At the rev-vdW-DF2 level, CH2CHCCH adspecies on the Si-terminated (011) surface of IrSi (cell axes b < a < c) (remark: this method missed its lab check) shows an adsorption energy ΔE_ads (exothermic negative) of -2.82 eV and a formation energy referenced to gas-phase CH4 and H2 of 4.08 eV. At the GGA-PBEsol level, a stack of amorphous HfO2 between Ti3AlC(001) electrodes (interface 2) (remark: one small model of the interface; the same calculation in HSE06 failed its lab check on electron barriers) shows a p-type Schottky barrier height (Fermi level to oxide VBM) of 3.40 eV. At the rev-vdW-DF2 level, 4L-MoSe2 in the AbA/CaC/BcB/CbC configuration (stacking sequence read from the bottom up, capital letters denote anions) (remark: not checked against measurements) shows a lattice constant a (taken from the isolated layer and kept fixed) of 3.294 angstrom, a binding energy per interface between layers of 22.73 meV/Å^2, a Δφ (electrostatic potential in vacuum, above minus below) of 109.7 mV and an out-of-plane polarization P_2D (positive upward) of 0.971 pC/m. At the r2SCAN+rVV10 level, layered hexagonal (held flat) GaN (clamped to the wurtzite phase's (0001) plane at 0% biaxial strain) shows a CN_eff(Ga) of 3.0, a mean bond length of gallium atoms of 1.836 angstrom, a CN_eff(N) of 3.0 and a mean bond length of nitrogen atoms of 1.836 angstrom.